formula, symmetry, method, remark, formation energy referenced to the P-1 phases of BaSiTe3 and BaGeTe3 [meV per atom]
Ba2SiGeTe6, No. 1, HSEsol, doubtful: it includes the strain energy of another functional's geometry, -2.053